Formula	Symmetry	Functional	Result
VMg₆O₈	Fm3̄m	HSE06	magnetic moment 0.00 μB/atom
K₈Sb₂Se	P3m1	HSE06	computed band gap 0.87 eV